First-principles data

hybrid DFT (HSE06) predicts that Ge₂MgO₅Zn₂ (space group R3m, No. 160) has a calculated energy gap of 1.22 eV.
DFT (PBEsol) gives KRbAg2Se2 (space group P4mm) a calculated energy gap of 0.37 eV.
hybrid DFT (HSE06) gives Cl₂La₂OS₃Sn₂ (space group Pm, No. 6) (lattice parameters set to La₂Pb₂S₃OCl₂ values) a calculated energy gap of 1.96 eV.
HSE12 predicts that Be₂SrAs₂ (beryllium strontium arsenide) (space group P3̄m1, No. 164) has a calculated energy gap of 1.36 eV.